Computed values

| Compound | Symmetry | Case | Functional | Remark | Result | observed |
|---|---|---|---|---|---|---|
| freestanding anatase-phase (I41/amd) TiO₂ nanosheet with (001) faces and 6 cation layers | - | -2% equibiaxial strain, adsorbate-free | LDA on r²SCAN+rVV10 geometries | not checked against measurements | specific surface energy (mean of both faces, relative to the equally strained crystal) 1.3 J m-2; abs. face-to-face vacuum-level offset 0.00 eV | - |
| m-Hf₀.₅Zr₀.₅O₂ (010) slab in vacuum (P21/c, 2 cation layers) | - | plane-by-plane Hf/Zr ordering, uncovered surfaces | PBEsol on r²SCAN+rVV10 geometries | not checked against measurements; it may have no barrier to the lower form; only metastable | specific surface energy (mean of both faces) 2.1 J m-2; relative energy ΔE referenced to monoclinic P21/c bulk 1716.7 meV per cation; abs. face-to-face vacuum-level offset 0.26 eV | - |
| a free-standing (100) film of 8 cation layers cut from polar orthorhombic (Pca21) HfO2 | - | polar axis c, in-plane lattice relaxed, with areas as cut, bare | r²SCAN on r²SCAN+rVV10 geometries | not checked against measurements | specific surface energy (mean of both faces) 1.5 J m-2; relative energy ΔE referenced to monoclinic P21/c bulk 365.6 meV per cation; E_rel of the parent crystal (reference: bulk monoclinic P21/c) 61.7 meV per cation; abs. face-to-face vacuum-level offset 0.00 eV | - |
| slab model of the antipolar orthorhombic Pbca ZrO₂ (011) surface (free-standing, 8 cation layers) | - | indices for (a, b, c) = (10.1, 5.3, 5.1) Å, 3 H₂O(ads) per 74 Å² on each side | LDA on r²SCAN+rVV10 geometries | the same calculation in r2SCAN+rVV10 missed its lab check | specific surface energy (mean of both faces, relative to the crystal and free H2O at 0 K) 0.5 J m-2; adsorption energy per H₂O relative to the bare film (negative if favorable) -2.142 eV | - |
| (100) slab in vacuum with 6 cation layers cleaved from bulk θ-Al₂O₃ (space group C2/m) | - | indexed on a 11.8 × 2.9 × 5.6 Å cell, 2×1 cell, with 1 × (O added as a peroxide) on each face per 33 Å² cell | one-shot HSE06 on r²SCAN+rVV10 orbitals and geometries | not checked against measurements | specific surface energy (mean of both faces, relative to the crystal and free O2 at 0 K) 1.3 J m-2; 0 K formation energy E_f relative to bulk corundum (R-3c) and O₂(g) 263.9 meV per cation; energy of the crystal that it was cut from relative to the bulk α (corundum, R-3c) phase 45.1 meV per cation; energy of the peroxide-bearing film minus that of the bare film and the O₂ consumed, per added O 1.251 eV; shift in bulk-based ionization potential from the bare-slab value (averaged over both surfaces) 0.34 eV | - |
| WAl₅ intermetallic | #182 | (10-11) slab, outer planes as cut: Al/Al/W/Al at depths of 0.0/0.3/0.6/1.0 Å | rev-vdW-DF2 | not checked against measurements | specific surface energy (at mid-range chemical potentials) 2.1 J m-2; specific surface energy (Al-poor limit) 2.1 J m-2; specific surface energy (Al-rich limit) 2.2 J m-2 | - |
| (10-10) slab in vacuum with 6 cation layers cleaved from bulk wurtzite GaN (space group P6_3mc) | - | 2×1 lateral supercell (A = 33 Å²), top and bottom surfaces each carrying 2 H₂O | PBEsol on r²SCAN+rVV10 geometries | the same calculation in r2SCAN+rVV10 missed its lab check | specific surface energy (mean of both faces, relative to the crystal and free H2O at 0 K) -0.5 J m-2; adsorption energy per H₂O relative to the bare film (negative if favorable) -2.336 eV | - |
| PtAl₂ (platinum dialuminide) | #225 | (100) slab, outer planes as cut: Al2/Pt/Al2/Pt at depths of 0.0/1.5/3.0/4.4 Å | RPBE//rev-vdW-DF2 | not checked against measurements | specific surface energy (at mid-range chemical potentials) 1.4 J m-2 | - |
| a free-standing (11-20) film of 10 cation layers cut from wurtzite (P63mc) ZnO | - | at -2% biaxial strain, bare | r²SCAN on r²SCAN+rVV10 geometries | not checked against measurements | specific surface energy (mean of both faces, relative to the equally strained crystal) 1.2 J m-2; energy relative to the bulk wurtzite (P63mc) phase without strain 228.1 meV per cation; energy of the equally strained crystal that it was cut from relative to the bulk wurtzite (P63mc) phase without strain 13.4 meV per cation; abs. face-to-face vacuum-level offset 0.02 eV | - |
| a free-standing (110) film of 10 cation layers cut from rock salt (Fm-3m) MgO | - | 2×2 cell, with 2 NH3 taken up on each face per 50 Å² cell | PBEsol on r²SCAN+rVV10 geometries | not checked against measurements | specific surface energy (mean of both faces, relative to the crystal and free NH3 at 0 K) 1.2 J m-2; energy relative to the bulk rock salt (Fm-3m) phase and free NH3 at 0 K 190.4 meV per cation; adsorption energy per NH₃ relative to the bare film (negative if favorable) -1.755 eV | - |
| PdAl intermetallic | #198 | (100) slab, outer planes as cut: AlPd/AlPd/Al/Pd at depths of 0.0/1.5/2.4/2.5 Å | rev-vdW-DF2 | not checked against measurements | specific surface energy 2.1 J m-2 | - |
| IrAl intermetallic | #221 | (210) slab, outer planes as cut: Al/Ir/Al/Ir at depths of 0.0/0.7/1.3/2.0 Å | rev-vdW-DF2 | not checked against measurements | specific surface energy (at mid-range chemical potentials) 2.1 J m-2; specific surface energy (Al-poor limit) 2.4 J m-2; specific surface energy (Al-rich limit) 1.8 J m-2 | - |
| rhodium silicide (Rh₂Si) | #62 | (110) slab, outer planes as cut: Si/Rh/Rh/Rh at depths of 0.0/0.2/0.6/0.8 Å, axes: 5.5 × 3.9 × 7.4 Å | RPBE//rev-vdW-DF2 | not checked against measurements | specific surface energy 1.8 J m-2 | - |
| free-standing (01-11) film of 6 cation layers cut from hexagonal (P-3m1) La2O3 | - | indexed on a 3.9 × 3.9 × 6.1 Å cell, 2×1 cell, with 3 × (O replaced by NH) on each face per 55 Å² cell | PBEsol on r²SCAN+rVV10 geometries | not checked against measurements | specific surface energy (mean of both faces, relative to the crystal and free NH3 and H2O at 0 K) 2.0 J m-2; energy relative to the bulk hexagonal (P-3m1) phase and free NH3 and H2O at 0 K 571.3 meV per cation; reaction energy relative to the bare film per O replaced by NH, with NH₃ consumed and H₂O released (negative if favorable) 1.465 eV | - |
| a free-standing (101) film of 6 cation layers cut from rutile (P42/mnm) SnO2 | - | with 1 × (O replaced by 2 Cl) on each face per 27 Å² cell | LDA on r²SCAN+rVV10 geometries | not checked against measurements | specific surface energy (mean of both faces, relative to the crystal and free HCl and H2O at 0 K) 0.7 J m-2; energy relative to the bulk rutile (P42/mnm) phase and free HCl and H2O at 0 K 211.2 meV per cation; reaction energy relative to the bare film per O replaced by 2 Cl, consuming HCl and releasing H₂O (negative if favorable) -1.787 eV; abs. face-to-face vacuum-level offset 0.01 eV | - |
| Cu | Fm-3m | (775) surface, unreconstructed, vicinal to (111) | DFT-PBEsol | not checked against measurements | specific surface energy 1.7 J m-2 | Cu (Fm-3m): mean surface energy = 1.72 J/m² (solid at melting point) |
| Ni₂Al₃ intermetallic | #164 | (01-11) slab, outer planes as cut: Al/Ni/Al/Al at depths of 0.0/0.5/0.9/1.9 Å, axes: 4.0 × 4.0 × 4.9 Å | optB88-vdW//rev-vdW-DF2 | not checked against measurements | specific surface energy (at mid-range chemical potentials) 2.1 J m-2 | - |
| Al₃Sc (scandium trialuminide) | - | (111) slab, L12 structure, unreconstructed | LDA on rescaled PBEsol geometries | not checked against measurements | specific surface energy 1.5 J m-2 | - |
| free-standing GeO₂(001) (α-PbO₂-type parent phase, Pbcn, No. 60, thickness of 3 cation layers) | - | orientation given in the axes of a 4.3 × 5.3 × 4.8 Å cell, both faces clean | PBEsol on r²SCAN+rVV10 geometries | not checked against measurements; it may have no barrier to the lower form; only metastable | specific surface energy (mean of both faces) 1.5 J m-2; ΔE vs. bulk rutile (P42/mnm) 797.2 meV per cation; abs. face-to-face vacuum-level offset 0.00 eV | - |
| Ti₅Si₃ (pentatitanium trisilicide) | #193 | (10-10) slab, outer planes as cut: Ti2/Ti2Si2/Ti2/Ti2 at depths of 0.0/1.6/3.2/3.8 Å | r²SCAN+rVV10//rev-vdW-DF2 | not checked against measurements | specific surface energy (at mid-range chemical potentials) 3.0 J m-2 | - |
| RuSi (ruthenium monosilicide) | #221 | (211) slab | r²SCAN+rVV10//rev-vdW-DF2 | not checked against measurements | specific surface energy 2.4 J m-2 | - |